Computed values

r2SCAN+rVV10 gives In10Pb3Te3 in P4/mmm, #123 a volumetric mass density of 7.64 g/cm3, a cohesive energy (E_coh) of 2.85 eV/atom and a total DOS at the Fermi energy of 0.34 per eV per atom.
r2SCAN meta-GGA predicts that RbNbMoO6 in P41 has a volumetric mass density of 4.30 g/cm3, an energy relative to competing phases of 2 meV atom⁻¹ and a cohesive energy (E_coh) of 5.82 eV/atom.
r2SCAN+rVV10 gives Na2BaSbH in P4/mmm a volumetric mass density of 3.85 g/cm3, an energy relative to competing phases of 77 meV atom⁻¹ and a cohesive energy (E_coh) of 2.61 eV/atom.
r2SCAN meta-GGA predicts that YRu3Si2 in P6/mmm, #191 has a volumetric mass density of 7.77 g/cm3, an energy relative to competing phases of 113 meV atom⁻¹, a cohesive energy (E_coh) of 6.09 eV/atom and a total DOS at the Fermi energy of 0.59 per eV per atom.